crystal; symmetry; system; theory; average volume per atom [Å^3/atom]
Pt₂CsFr₃H₄; No. 38; biaxially strained by +3% in the (100) plane; LDA; 25.5
PdRb₂F₂Cl₂; No. 25; -; PBEsol; 25.3
InNbHf₂; No. 65; -; HSEsol; 20.5
Al₃Hg₃S₃IBr₂; No. 157; -; PBEsol; 27.7